Simulation summary

optB88-vdW predicts that Hf2CuZn6 in P-3m1 has a density of states within about 0.4 eV of the Fermi level of 0.598 states/eV per atom.

HSE06 gives Co2Ni2GeSi3 (110) in Fmm2 (4.4 Å thick layer) (remark: doubtful: it includes the strain energy of another functional's geometry) a surface energy of 1.09 J/m².

SG4 gives Pd4AgAu3Zn2 in Amm2 a density of states within about 0.4 eV of the Fermi level of 0.285 states/eV per atom and an energy of mixing from Pd2Au2Zn and Pd2Ag2Zn in the I4/mmm structure of -10.38 meV/atom.

r2SCAN predicts that GeCr2VSe6 in R3 has a net moment of 0.75 μB per atom.

HSE06 predicts that Be12Fe in I4/mmm has a density of states within about 0.4 eV of the Fermi level of 0.121 states/eV per atom.

r2SCAN gives Ba2ZnCdO2S2 in Cm (remark: doubtful: it includes the strain energy of another functional's geometry) an energy of mixing from BaCdOS and BaZnOS in the P63mc structure of -0.138 meV/atom.

LDA gives Sn4CdHg3Se8 in R3m (remark: doubtful: it includes the strain energy of another functional's geometry) an energy of formation of -0.20 eV per atom.

PBEsol gives Th2PAsO in P2/m a shear modulus (Hill average) of 22.35 GPa, a Young's modulus (Hill average) of 62.11 GPa, a highest zone-centre vibration of the computed cell of 394.3 cm⁻¹, a Poisson's ratio (Hill average) of 0.390, a longitudinal speed of sound in a polycrystal of 3.786 km/s and a transverse speed of sound in a polycrystal of 1.610 km/s.

PET-OMAD-S+D3(BJ) (machine-learned potential) predicts that a Sn atom occupying a Sb lattice site (site 2 of 3) in In6Ga2As5Sb3 in Cm (substituted fraction x = 1/6) has a substitution energy of 0.62 eV.

LDA gives a 2D sheet of vanadium(III) chloride (VCl3) in C2/m (1 ML) a density of states within about 0.2 eV of the Fermi level of 1.001 states/eV per atom, a spin polarisation near the Fermi level of 100 % and a largest spin moment on one atom of 1.795 μB.

HISS gives Sc3PdAg2 in P4/mmm a calculated band gap of 0.00 eV.

r2SCAN predicts that Sc10HfZrAg8 in I4/mmm has a volume of 20.6 Å³ per atom.